First-principles data

* Ti₅MoN₆ (space group C2/m, no. 12), (100) facet, 8.9 Å thin film: BLYP (remark: doubtful: it includes the strain energy of another functional's geometry) γ_surf 2.18 J/m2
* CrZrN₂ (space group P4/mmm, no. 123), (110) facet, 4.4 Å thin film: GGA-PBEsol density of states within about 0.2 eV of the Fermi energy 0.464 states/eV per atom, spin polarization ratio near the Fermi energy 15.32 %, largest local magnetic moment (spin contribution) 1.943 μB
* Cu₂InGaO₄ (space group P3̄m1, no. 164): GGA-PBE average electron effective mass 0.45 m₀
* Mg2ZnCl6, sheet: GGA-PBE conduction band minimum below the vacuum level 3.01 eV